Relaxed structures from a DFT study of these cases:
- W on Ga's site with added H near the interface of amorphous HfO2 on amorphous InGaZnO4
- W on Ga's site near the interface of amorphous HfO2 on amorphous InGaZnO4

They can include metastable forms and reference structures, such as a clean host or a free molecule. Learned potentials proposed many of the starting structures, and made any amorphous part.

A periodic cell (Ga19Hf40In20O160WZn20, charge +3), relaxed in HSE06:
260
Lattice="11 0 0 0 11 0 0 0 26.3517" pbc="T T T"
O 7.889 1.137 0.056
O 5.991 8.49 0.133
In 1.655 9.375 0.297
O 4.329 5.815 0.431
O 5.13 0.195 0.537
O 3.378 8.345 0.682
Ga 0.745 4.373 0.76
O 10.289 5.638 0.869
In 9.561 2.13 0.971
Zn 5.157 2.138 1.071
O 0.122 8.014 1.163
O 7.628 9.838 1.506
O 7.123 5.468 1.631
Zn 6.89 7.516 1.603
In 4.801 9.614 1.83
In 9.651 9.578 1.921
O 0.704 10.319 1.928
Zn 7.207 0.66 2.016
In 1.849 1.06 1.977
O 0.669 2.847 2.015
O 1.755 5.399 2.011
Ga 8.921 5.532 2.211
In 3.566 6.645 2.198
O 3.577 2.193 2.265
O 8.706 7.485 2.3
O 6.564 2.476 2.411
Ga 0.592 6.82 2.503
O 9.224 0.855 2.647
O 9.171 3.699 2.661
O 5.271 7.78 2.808
Zn 2.873 3.832 2.918
Zn 6.149 4.297 2.882
O 3.19 10.448 2.903
O 1.955 7.852 3.129
O 5.829 10.886 3.352
O 4.45 4.939 3.458
O 10.389 5.969 3.634
Ga 1.639 9.618 3.642
Zn 4.228 0.97 3.738
In 0.044 3.917 3.815
Zn 8.058 2.495 3.861
O 10.219 9.31 4.012
O 1.233 0.553 4.155
In 10.157 0.45 4.538
O 7.572 5.983 4.489
In 8.991 7.599 4.485
O 1.933 4.012 4.622
In 5.657 7.204 4.774
Ga 6.817 10.388 4.781
O 7.19 8.646 4.991
O 6.707 3.277 5.079
O 3.537 6.768 5.063
O 8.136 0.68 5.201
O 10.162 2.625 5.152
O 3.701 1.766 5.407
In 3.662 4.742 5.542
O 1.888 9.259 5.57
Ga 7.211 4.83 5.876
In 1.993 0.715 6.124
Zn 5.397 2.17 6.105
O 5.919 0.111 6.231
O 5.605 5.641 6.299
Ga 2.92 7.92 6.3
O 9.913 7.492 6.407
Zn 0.108 8.997 6.444
O 10.9 10.927 6.454
O 4.7 8.441 6.734
Ga 10.565 2.98 6.903
Ga 7.702 0.917 7.05
O 0.041 4.716 7.22
O 8.305 4.858 7.359
Ga 4.862 10.143 7.383
Ga 9.739 6.033 7.471
O 3.444 4.185 7.558
O 0.986 1.967 7.652
O 6.472 2.191 7.733
O 3.138 10.764 7.667
O 9.153 2.137 7.778
Zn 5.555 6.931 7.754
O 2.149 7.152 7.811
Zn 1.762 5.152 7.907
O 8.468 10.542 8.011
In 10.359 0.376 8.435
O 0.606 9.525 8.64
O 7.143 7.264 8.755
In 7.767 3.406 8.929
O 5.82 10.454 8.867
Zn 2.063 2.219 9.187
O 10.178 6.556 9.199
In 7.478 9.197 9.216
Ga 2.389 9.978 9.185
Ga 4.253 4.409 9.334
O 4.539 6.3 9.268
Zn 5.512 1.28 9.36
Ga 2.845 7.077 9.617
O 4.007 2.509 9.735
Ga 10.817 8.242 9.717
O 2.363 5.17 9.84
O 3.64 8.808 9.859
O 6.156 4.441 9.981
O 2.075 0.383 10.269
O 10.057 0.943 10.391
O 7.003 1.901 10.424
O 9.291 9.031 10.417
O 8.996 3.904 10.585
In 6.355 6.524 10.612
Ga 9.687 5.607 10.721
O 1.293 7.694 10.675
O 1.534 2.679 11.027
O 6.321 8.8 11.022
In 8.289 0.62 11.339
O 4.758 0.016 11.363
Zn 0.558 0.394 11.48
Ga 1.863 4.399 11.522
O 8.319 6.497 11.549
In 3.36 1.641 11.589
Zn 6.886 3.43 11.723
W 4.64 9.25 11.729
O 0.107 5.061 11.791
O 4.727 7.129 11.875
O 3.658 4.341 12.055
O 2.897 9.23 12.323
In 10.056 3.167 12.375
Ga 1.36 8.211 12.52
In 9.158 8.489 12.465
O 0.141 9.741 12.5
O 8.205 2.143 12.839
Ga 3.955 5.886 12.966
O 8.053 10.419 12.952
O 0.068 1.498 13.114
O 6.486 4.616 13.149
O 10.816 7.35 13.194
O 2.991 1.043 13.51
O 2.315 6.742 13.456
O 5.078 9.335 13.513
O 1.425 3.941 13.563
Zn 8.001 5.85 13.555
O 9.589 4.565 13.928
O 8.004 7.703 13.947
Hf 0.457 5.691 14.103
Zn 10.729 10.71 14.06
Zn 6.888 9.118 14.223
Hf 1.568 2.162 14.433
Zn 3.517 10.358 14.449
Hf 7.679 1.057 14.554
O 4.511 5.853 14.765
O 5.882 2.212 14.882
Hf 5.834 4.31 15.085
O 2.231 8.978 15.14
O 9.317 0.049 15.267
O 6.754 10.534 15.504
O 0.921 0.322 15.633
Hf 3.163 7.266 15.673
O 8.56 2.394 15.778
O 0.178 2.844 15.805
O 7.422 5.25 15.776
O 1.783 5.774 15.841
O 10.319 6.021 15.793
O 2.898 2.681 15.874
Hf 9.355 4.257 16.078
O 4.298 10.813 16.193
Hf 4.655 1.738 16.531
Hf 10.169 1.256 16.631
O 5.265 3.763 16.938
Hf 1.117 9.641 16.862
O 4.548 8.074 16.98
O 7.285 8.09 17.074
O 10.603 8.226 17.133
Hf 5.9 9.648 17.147
Hf 0.506 6.385 17.439
O 2.111 7.789 17.39
Hf 1.855 3.425 17.501
O 10.953 4.321 17.579
Hf 7.198 6.09 17.848
O 10.403 10.613 17.832
O 8.573 4.665 17.901
O 5.83 1.313 18.071
Hf 8.941 8.84 18.187
O 9.363 1.991 18.335
O 2.298 10.334 18.254
O 3.485 2.402 18.366
O 1.028 1.977 18.54
O 2.105 5.205 18.525
O 7.627 10.354 18.456
O 5.935 5.249 19.004
Hf 3.369 8.553 19.01
O 5.072 9.786 18.99
Hf 5.298 3.323 19.104
O 8.293 7.171 19.169
Hf 9.974 3.793 19.325
O 10.658 6.12 19.346
Hf 9.724 0.475 19.709
Hf 2.572 0.899 19.691
O 1.458 8.004 19.771
Hf 6.261 0.314 19.924
O 9.868 9.242 19.978
O 6.837 2.581 20.199
O 3.78 6.978 20.21
Hf 1.523 5.977 20.346
O 4.536 1.317 20.453
O 8.656 4.744 20.468
O 0.585 0.261 20.599
O 0.522 4.142 20.721
O 2.985 9.948 20.653
O 9.81 2.241 20.771
O 4.347 3.959 20.786
O 8.104 0.203 20.907
Hf 9.281 6.618 20.939
Hf 0.69 9.246 21.165
O 2.303 2.108 21.36
O 5.966 10.003 21.61
Hf 7.498 3.68 21.769
Hf 4.451 5.791 21.787
O 0.095 7.121 21.782
Hf 0.434 2.392 21.92
O 7.974 7.856 21.855
O 6.423 5.372 22.128
O 2.373 5.894 22.156
Hf 4.123 2.435 22.34
Hf 4.088 9.471 22.403
Hf 7.905 9.798 22.402
O 10.082 9.629 22.6
O 2.04 8.772 22.664
O 8.832 5.565 22.809
O 3.991 0.387 22.936
O 6.147 2.541 22.919
O 4.904 7.54 22.945
O 8.735 2.907 23.202
O 4.064 4.339 23.255
O 0.587 0.9 23.479
Hf 7.202 6.785 23.521
Hf 1.427 7.047 23.515
O 0.394 3.488 23.588
O 8.481 0.148 24.013
O 7.172 8.805 24.092
O 3.201 2.223 24.366
Hf 9.624 4.46 24.361
Hf 10.381 10.482 24.419
Hf 7.361 2.007 24.534
O 6.087 0.399 24.631
O 10.995 6.088 24.609
O 3.934 9.418 24.567
O 2.881 6.448 24.744
O 5.795 5.989 24.813
O 0.563 8.693 24.944
Hf 4.096 0.396 24.998
Hf 1.149 2.12 25.047
Hf 3.857 4.434 25.237
O 8.434 6.432 25.182
Hf 4.503 7.532 25.337
O 8.073 3.717 25.467
O 5.398 3.22 25.844
Hf 7.248 10.07 25.789
Hf 10.069 7.331 25.888
O 9.245 9.295 25.871
O 10.781 0.815 25.957
O 10.612 3.352 25.958
O 2.136 3.772 26.057
O 2.338 0.449 26.197
Zn 6.687 4.87 26.195

A periodic cell (Ga20Hf40In20O160Zn20), relaxed in r2SCAN:
260
Lattice="11 0 0 0 11 0 0 0 26.3517" pbc="T T T"
O 7.867 1.116 0.052
O 5.974 8.46 0.146
In 1.633 9.367 0.295
O 4.32 5.753 0.42
O 5.1 0.139 0.465
Ga 0.75 4.369 0.716
O 3.36 8.319 0.666
O 10.257 5.628 0.829
In 9.537 2.151 0.947
Zn 5.118 2.071 1.016
O 0.094 7.995 1.167
O 7.656 9.842 1.483
Zn 6.847 7.54 1.648
O 7.091 5.504 1.661
In 4.754 9.614 1.831
In 9.644 9.53 1.943
O 0.676 10.318 1.948
Zn 7.209 0.673 1.993
In 1.831 1.056 2.006
O 0.613 2.822 1.958
O 1.729 5.41 1.966
Ga 8.907 5.585 2.194
In 3.559 6.618 2.186
O 3.583 2.167 2.256
O 6.561 2.528 2.272
O 8.657 7.508 2.355
Ga 0.591 6.823 2.535
O 9.142 3.748 2.593
O 9.118 0.988 2.786
Zn 2.841 3.815 2.868
Zn 6.09 4.279 2.858
O 5.226 7.781 2.851
O 3.177 10.466 2.974
O 1.95 7.877 3.123
O 5.865 10.924 3.231
O 4.406 4.914 3.422
O 10.348 5.994 3.635
Ga 1.615 9.633 3.72
Zn 4.244 0.966 3.835
Zn 8.05 2.533 3.765
In 10.938 3.888 3.785
O 10.143 9.347 4.042
O 1.191 0.586 4.19
O 1.812 3.964 4.504
O 7.51 5.979 4.565
In 8.914 7.626 4.555
In 10.057 0.442 4.677
In 5.553 7.116 4.84
Ga 6.665 10.364 4.787
O 6.723 3.222 4.998
O 7.064 8.623 5.027
O 3.44 6.609 5.072
O 10.013 2.635 5.171
O 3.685 2.152 5.364
O 8.005 0.462 5.49
In 3.554 4.513 5.557
O 1.813 9.184 5.587
O 5.222 0.043 5.726
Ga 7.147 4.754 5.897
In 1.993 0.937 6.141
Zn 5.474 2.068 6.083
Ga 2.843 7.819 6.263
O 5.506 5.484 6.36
O 10.965 0.036 6.54
O 9.792 7.597 6.491
Zn 0.082 9.072 6.618
O 4.644 8.298 6.753
Ga 10.479 3.055 6.914
O 10.875 4.825 7.135
Ga 4.772 10.078 7.219
Ga 7.79 0.786 7.335
O 8.212 4.845 7.401
O 3.047 4.14 7.508
Ga 9.574 6.12 7.544
O 3.123 10.833 7.639
O 0.97 2.127 7.686
O 6.5 2.134 7.708
Zn 5.511 6.772 7.835
O 2.074 7.197 7.821
O 9.188 2.147 7.887
Zn 1.567 5.292 7.893
O 6.213 10.549 8.235
O 8.802 10.561 8.268
In 10.633 0.57 8.65
O 0.574 9.466 8.585
O 7.204 7.194 8.692
Zn 2.346 2.893 8.89
In 7.771 3.396 8.982
In 7.618 9.145 9.13
Ga 2.354 9.943 9.101
O 10.22 6.604 9.24
Zn 5.532 1.149 9.384
O 4.538 6.225 9.416
Ga 2.81 7.051 9.601
O 3.674 8.774 9.609
O 4.172 2.648 9.724
O 2.11 5.298 9.847
Ga 10.876 8.281 9.83
Ga 4.515 4.46 10.044
O 1.771 0.277 10.156
O 6.398 4.548 10.237
O 7.059 1.875 10.395
O 9.121 3.92 10.535
O 9.986 1.088 10.608
O 9.388 9.069 10.569
In 6.559 6.723 10.72
O 1.686 2.733 10.829
Ga 9.802 5.608 10.759
O 1.413 7.872 10.762
O 4.762 0.099 10.867
O 6.507 8.991 10.885
Ga 4.634 9.231 11.247
In 8.156 0.409 11.336
In 3.238 1.36 11.356
Ga 1.905 4.411 11.515
Zn 0.473 0.329 11.56
O 8.485 6.53 11.627
Zn 6.969 3.326 11.822
O 3.808 4.62 11.812
O 0.149 5.026 11.879
O 5.035 7.302 12.025
In 10.027 3.044 12.278
O 3.202 9.407 12.485
Ga 1.617 8.352 12.65
In 9.284 8.501 12.629
O 0.25 9.759 12.65
O 8.196 2.03 12.855
Ga 4.111 6.058 12.955
O 0.206 1.561 13.149
O 8.027 10.347 13.07
O 6.57 4.567 13.196
O 10.984 7.365 13.239
O 3.118 1.091 13.432
O 1.724 4.007 13.47
O 2.446 6.78 13.451
Zn 8.072 5.82 13.562
O 9.652 4.514 13.914
O 8.01 7.672 13.995
Hf 0.538 5.665 14.071
Zn 6.64 8.899 14.135
Zn 10.906 10.782 14.173
Zn 3.51 10.22 14.293
Hf 1.773 2.234 14.365
Hf 7.781 0.967 14.619
O 4.495 5.731 14.761
O 4.851 8.595 14.922
O 5.991 2.207 14.971
Hf 5.868 4.298 15.103
O 2.069 8.934 15.096
O 9.456 0.068 15.351
O 6.752 10.473 15.453
O 1.068 0.403 15.673
O 7.445 5.314 15.744
O 10.364 6.047 15.749
Hf 3.271 7.319 15.65
O 8.721 2.418 15.771
O 3.072 2.825 15.822
O 0.388 2.949 15.766
O 1.835 5.739 15.857
Hf 9.325 4.331 16.055
O 4.177 10.889 16.127
Hf 4.712 1.733 16.527
Hf 10.36 1.365 16.681
Hf 5.63 9.394 16.783
Hf 1.107 9.654 16.84
O 5.393 3.893 17.036
O 7.245 8.113 17.057
O 10.568 8.236 17.131
O 4.511 7.708 17.328
Hf 1.876 3.505 17.387
Hf 0.53 6.43 17.392
O 2.093 7.846 17.362
O 10.906 4.338 17.59
O 10.456 10.645 17.849
O 8.454 4.691 17.899
Hf 7.029 6.103 17.877
O 5.884 1.434 18.085
Hf 8.897 8.844 18.146
O 2.32 10.327 18.237
O 1.05 1.942 18.313
O 9.37 2.022 18.336
O 3.481 2.457 18.325
O 2.091 5.244 18.57
O 7.885 10.511 18.604
O 5.118 9.855 18.74
Hf 3.401 8.579 19.023
Hf 5.288 3.345 19.111
O 8.169 7.188 19.144
O 5.84 5.351 19.224
Hf 9.847 3.822 19.294
O 10.573 6.146 19.305
Hf 2.545 0.927 19.608
Hf 9.572 0.465 19.666
Hf 6.243 0.277 19.827
O 1.565 7.9 19.828
O 9.881 9.062 19.973
O 6.845 2.618 20.192
O 4.528 1.333 20.39
Hf 1.337 5.851 20.362
O 8.593 4.812 20.468
O 0.477 0.275 20.556
O 4.187 7.586 20.586
O 2.927 10.037 20.612
O 0.433 4.059 20.682
O 9.664 2.264 20.788
O 4.24 3.958 20.762
Hf 9.214 6.698 20.897
O 8.037 0.233 20.992
Hf 0.679 9.239 21.099
O 2.243 2.088 21.304
O 5.932 9.941 21.523
Hf 4.534 5.815 21.653
Hf 7.537 3.632 21.771
O 0.056 7.05 21.784
Hf 0.356 2.279 21.879
O 7.899 7.854 21.868
O 2.451 5.983 22.022
O 6.426 5.31 22.151
Hf 4.088 2.405 22.291
Hf 4.089 9.324 22.267
Hf 7.839 9.805 22.421
O 2.004 8.759 22.618
O 10.047 9.6 22.574
O 3.975 0.305 22.844
O 8.824 5.546 22.813
O 6.111 2.527 22.888
O 4.97 7.441 23.081
O 4.054 4.348 23.208
O 8.689 2.869 23.278
O 0.573 0.843 23.453
O 0.366 3.43 23.526
Hf 7.17 6.749 23.533
Hf 1.445 7.028 23.469
O 8.454 0.111 24.033
O 7.134 8.778 24.113
O 3.185 2.178 24.294
Hf 9.611 4.444 24.356
Hf 10.348 10.442 24.397
O 3.912 9.338 24.501
O 6.065 0.366 24.581
Hf 7.255 2.047 24.581
O 0.015 6.051 24.577
O 2.874 6.402 24.717
O 5.811 5.889 24.85
Hf 4.064 0.308 24.892
O 0.57 8.656 24.917
Hf 1.141 2.089 25.013
Hf 3.892 4.392 25.179
O 8.431 6.424 25.182
Hf 4.514 7.482 25.304
O 8.1 3.708 25.553
O 5.45 3.117 25.743
O 9.236 9.252 25.846
Hf 7.231 10.051 25.778
O 10.751 0.8 25.939
O 10.638 3.344 25.913
Hf 10.084 7.305 25.852
O 2.159 3.735 26.025
O 2.325 0.421 26.156
Zn 6.696 4.851 26.25
